Simulation summary

1. strontium selenate (SrSeO4) (Cmcm, No. 63): DFT (r2SCAN) first-neighbor distance r(Se–O) 1.64 Å, first-neighbor distance r(Sr–O) 2.50 Å
2. Sc3Te (Pnma, No. 62): DFT (r2SCAN) first-neighbor distance r(Sc–Te) 2.89 Å
3. W4MoCr5 (P4/mmm): DFT (r2SCAN) first-neighbor distance r(Mo–Cr) 2.60 Å, first-neighbor distance r(W–Cr) 2.61 Å
4. TlTaBr6 (C2/c): r²SCAN+rVV10 first-neighbor distance r(Ta–Br) 2.51 Å, first-neighbor distance r(Tl–Br) 3.34 Å
5. V4Cr (R-3m, No. 166): DFT (r2SCAN) first-neighbor distance r(V–Cr) 2.46 Å
6. BiHfZrO6 (Cmm2, No. 35): DFT (r2SCAN) first-neighbor distance r(Hf–O) 2.03 Å, first-neighbor distance r(Zr–O) 2.03 Å, first-neighbor distance r(Bi–O) 2.12 Å
7. Y3GeTe2 (Immm): r²SCAN+rVV10 first-neighbor distance r(Y–Ge) 2.86 Å, first-neighbor distance r(Y–Te) 3.04 Å
8. Zn3GaRhO6 (R3m, No. 160): DFT (r2SCAN) first-neighbor distance r(Ga–O) 1.86 Å, first-neighbor distance r(Zn–O) 1.95 Å, first-neighbor distance r(Rh–O) 2.08 Å
9. ZrCuGa (P6_3/mmc, No. 194): DFT (r2SCAN) first-neighbor distance r(Cu–Ga) 2.42 Å, first-neighbor distance r(Zr–Cu) 2.91 Å
10. MgGa6Sn (P4/mmm, No. 123): DFT (r2SCAN) shortest Ga–Ga bond length 2.91 Å, first-neighbor distance r(Ga–Sn) 2.91 Å, first-neighbor distance r(Mg–Ga) 2.91 Å
11. Ca2Zn2In3 (Cmcm, No. 63): DFT (r2SCAN) first-neighbor distance r(Zn–In) 2.66 Å, first-neighbor distance r(Ca–In) 3.22 Å
12. Sr6Mn2RuO12 (C2/m, No. 12): r²SCAN+U first-neighbor distance r(Mn–O) 1.92 Å, first-neighbor distance r(Ru–O) 1.93 Å, first-neighbor distance r(Sr–O) 2.46 Å
13. AsTe2 (C2/m): r²SCAN+rVV10 first-neighbor distance r(As–Te) 2.73 Å, shortest Te–Te bond length 2.74 Å
14. Ca2In8Ga (P4/mmm): DFT (r2SCAN) first-neighbor distance r(In–Ga) 2.89 Å, shortest In–In bond length 3.19 Å, first-neighbor distance r(Ca–In) 3.29 Å
15. Mg14ZnAlO16 (Pmmm): DFT (r2SCAN) first-neighbor distance r(Al–O) 1.83 Å, first-neighbor distance r(Mg–O) 1.99 Å, first-neighbor distance r(Zn–O) 2.10 Å
16. PuZnAsO (R-3m): DFT (r2SCAN) first-neighbor distance r(Pu–O) 2.30 Å, first-neighbor distance r(Zn–As) 2.46 Å
17. Hf2RhAl3 (P6_3/mmc, No. 194): DFT (r2SCAN) first-neighbor distance r(Rh–Al) 2.59 Å, first-neighbor distance r(Hf–Al) 3.01 Å
18. Sc2PtGa3 (Pmm2): DFT (r2SCAN) shortest Ga–Ga bond length 2.47 Å, first-neighbor distance r(Pt–Ga) 2.48 Å, first-neighbor distance r(Sc–Ga) 2.90 Å, first-neighbor distance r(Sc–Pt) 2.90 Å
19. C17H21N (P-1, No. 2): r²SCAN+rVV10 first-neighbor distance r(C–H) 1.08 Å, shortest C–C bond length 1.39 Å, first-neighbor distance r(C–N) 1.45 Å
20. C9H9CuNO2S (P-1): r²SCAN+rVV10 first-neighbor distance r(H–C) 1.08 Å, first-neighbor distance r(N–C) 1.29 Å, shortest C–C bond length 1.38 Å, first-neighbor distance r(C–O) 1.39 Å, first-neighbor distance r(N–O) 1.41 Å, first-neighbor distance r(C–S) 1.73 Å
21. CaAu2 (Imma, No. 74): DFT (r2SCAN) shortest Au–Au bond length 2.71 Å, first-neighbor distance r(Ca–Au) 3.18 Å
22. Sc2Mg2Cu (I4/mmm, No. 139): DFT (r2SCAN) first-neighbor distance r(Sc–Cu) 2.79 Å, shortest Mg–Mg bond length 3.08 Å
23. RbInPaCl6 (P-31c, No. 163): r²SCAN+rVV10 first-neighbor distance r(Pa–Cl) 2.65 Å, first-neighbor distance r(In–Cl) 3.16 Å, first-neighbor distance r(Rb–Cl) 3.28 Å
24. Ti3Pd4As4 (I-42m, No. 121): DFT (r2SCAN) first-neighbor distance r(Pd–As) 2.52 Å, first-neighbor distance r(Ti–Pd) 2.53 Å